Computed values

1. RbLiBr2 [Immm, no. 71], 4.5 GPa: HSE06 calculated bandgap energy 5.6 eV
2. Mo3Cr [Pm-3n, no. 223]: HSE06 calculated bandgap energy 0.0 eV